Computed values

According to PBE+U, cubic Al4 Gd6 Pt13 (Im3̄m) has a cell parameter a of 9.590 Å.